MnFeW2O8 (P2/c): calculated and measured properties

Density
- measured: 7.37 g/cm³ (wolframite, synthetic)
- calculated, r2SCAN+U: 7.34 g/cm³